MgSiP$_2$ (No. 166) was studied in revPBE (remark: doubtful: it includes the strain energy of another functional's geometry), where its energy relative to the Pna21 phase equals 242.4 meV/atom.

Within r2SCAN+D3(BJ), chalcopyrite MgSiN$_2$ is found to have an energy relative to the Pna21 phase of 32.79 meV/atom.

Within LAK, MgGeN2 (I-42d) is found to have an energy relative to the Pna21 phase of 26.46 meV/atom.

ZnGeN$_2$ (No. 156) was studied in DFT (PBE) (remark: doubtful: it includes the strain energy of another functional's geometry), where its energy relative to the Pna21 phase equals 190.8 meV/atom.

fluorite-type SiO$_2$ was studied in rigid-ion Morse (force field) (remark: doubtful), where its energy relative to the Pna21 phase equals 1138 meV/atom.

Within r2SCAN+rVV10, Sc2O3 (C2/m) is found to have an energy relative to the Pna21 phase of -16.78 meV/atom.

ZnCl$_2$ (No. 122) was studied in PBE+D3(BJ), where its energy relative to the Pna21 phase equals -2.72 meV/atom.

MgSiSb$_2$ (No. 122) was studied in PET-OMAD-S (machine-learned potential), where its energy relative to the Pna21 phase equals 0.470 meV/atom.

Within LDA+U, Li$_3$CuF$_6$ (No. 14) (remark: doubtful: it includes the strain energy of another functional's geometry) is found to have an energy relative to the Pna21 phase of 11.50 meV/atom.